crystal, system, theory, remark, result
"hydroxylated monoclinic HfO2(-111), with 2.3 terminal OH and 2.3 bridging OH per nm²", "O atom (in C6H15O3Ti; bonded to H and Ti, and to Hf of the surface) of the adsorbed product of the step O-Ti(OiPr)3* + H2O → O-Ti(OH)(OiPr)2* + iPrOH (earlier: Ti(OiPr)4 binds at O-H and loses OiPr as iPrOH), coverage 0.76 per nm²", r2SCAN ΔSCF on r2SCAN+rVV10 geometries, "its lab check passed, but had no case like this; the product may have lower forms", "O 1s BE (vs. E_vac of the adsorbate-free surface, one-point calibration to experiment) 537.23 eV; XPS chemical shift of O 1s from the substrate component 2.03 eV; ΔBE_initial(O 1s) vs. substrate peak 0.98 eV; core-hole screening contribution to the O 1s BE shift relative to the substrate signal 1.05 eV"
"hydroxylated α-cristobalite SiO2(101) (single silanols, 4.9 OH/nm²)", "surface O atom (bonded to Si, and to V of the adsorbate; 0.3 Å below the adsorbate-free surface's top heavy atom) beside the adsorbed product of the step O-VO(OiPr)2* + H → O-VO(OiPr)* + iPrOH (earlier: VO(OiPr)3 binds at O-H and loses OiPr as iPrOH), coverage 0.61 per nm²", PBEsol ΔSCF on r2SCAN+rVV10 geometries, "its lab check passed, but had no case like this; the product may have lower forms", "O 1s BE (vs. E_vac of the adsorbate-free surface, one-point calibration to experiment) 536.50 eV; XPS chemical shift of O 1s from the substrate component -1.45 eV"